Computed values

r2SCAN predicts that intermetallic RhCu3Be4 (P4/mmm, No. 123) has a density of 6.94 g/cm³, an energy above competing phases of 23 meV/atom, a cohesive energy of 4.30 eV/atom and a states at Fermi level of 0.26 per eV per atom.